According to GFN1-xTB (tight binding), Ga2PAs (Pmn21) has a volume per atom of 23.2 Å³ per atom.
According to DFT (PBE), In₃Fe₂Er₁₂ (I4/mmm) has a volume per atom of 26.5 Å³ per atom.